(100) cleavage with Si replacing Ge atoms at the fracture plane in germanium in No. 227 (1.55 Si per nm² or 1 per 4 primitive cells of the plane, neutral cell, cut between atomic planes 1.42 Å apart) was studied in HSE06 on r2SCAN geometries (remark: not checked against measurements; the clean faces are a reconstruction, which may need heat to form), where its relaxed ΔW<sub>sep</sub> per Si atom (bulk-to-surface E<sub>seg</sub>, negative if embrittling) equals 0.25 eV, its relative change in relaxed W<sub>sep</sub> vs. the pure crystal equals 3.0 % and its energy per unit cross-sectional area to cleave into two relaxed surfaces equals 2.11 J/m2.